rev-vdW-DF2 gives the band of the antisymmetric Si-O stretch of O bonded to two Si (mixed with the rock of CH3 bonded to N; one mode per cell) at the reacting site after the step O-H* + SiMe3(NMe2) → O-SiMe2(NMe2)* + CH4 on a-SiO<sub>2</sub> terminated by OH at an areal density of 4.1 nm⁻² (supercell cross-section 1.5 nm²) (remark: one small patch, and a learned potential made the glass; the product may have lower forms) a mean length of the stretching bonds of 1.633 Å. r2SCAN predicts that an O atom (bonded to 2 In, 1 Ga and 1 Zn; 3.09 Å from the defect) at an O vacancy holding one H (charge +1; as H on metal; the missing O was bonded to 2 In and 1 Ga; nearest metals Ga at 1.8 Å, In at 2.3 Å, In at 2.7 Å, Zn at 3.2 Å and In at 3.5 Å) in low-density a-InGaZnO<sub>4</sub> (ρ = 4.75 g/cm³) (remark: such values missed their lab check; a learned potential made the glass) has a quadrupole coupling C_Q of ¹⁷O of -2.13 MHz and a field-gradient asymmetry η of 0.34. transition-state theory on r2SCAN+rVV10 predicts that the reaction HfCpCl3 → Hf(C5H5)Cl2* + Cl* (HfCpCl3 = trichloro(cyclopentadienyl)hafnium) at a full inhibitor layer of acetylacetone (enol) (bound by Hacac → C5H7O2* + ½ H2; 2.7 per nm²), less one molecule per cell, on bare (111) face of copper (10 Pa gas pressure, 1.48 nm² cell) (remark: not checked against measurements; the inhibitors move aside, over an unknown barrier; the product can fall back, so it assumes a further step that takes 1 s; with estimated vibrations) has a log10 of the net rate per site in s⁻¹, ignoring competing reactions (150 °C) of 0.2, a log10 of the net rate per site in s⁻¹, ignoring competing reactions (250 °C) of -2.5 and a log10 of the net rate per site in s⁻¹, ignoring competing reactions (350 °C) of -4.3. binary-encounter-Bethe (BEB) theory on Hartree-Fock orbitals with an ωB97M-V threshold gives gaseous TeMe (name: methyltellurium) (remark: not checked against measurements) a peak total electron-impact ionization cross section of 8.52 Å² and an electron energy at the peak of the ionization cross section of 56 eV.